Simulation summary

Crystal & Space group & Case & Theory & Remark & Highest Γ-point phonon frequency [cm-1] \\
\hline
KAuCl₂ & P6₃/mmc & - & AM05 & without LO-TO splitting & 359 \\
Sr6Ca2N4Se & R3m & +0.8% biaxial strain in the (0001) plane & PET-MAD-S 1.6 (machine-learned potential) & without LO-TO splitting & 425 \\
trigonal InGa$_3$Te$_3$S & No. 156 & at a pressure of 0.5 GPa & r²SCAN+D3(BJ) & without LO-TO splitting & 294 \\
SrLiO2 & P4/mmm & - & MACE-MPA-0 (machine-learned potential) & without LO-TO splitting & 474 \\